Calculated properties

Q: What does HSE06+D3(BJ) give for In₂Sb₂Te₅Se in Pm?
A: The energy of mixing from InSbTe3 and InSbSe3 in the R3m structure is -3.156 meV/atom.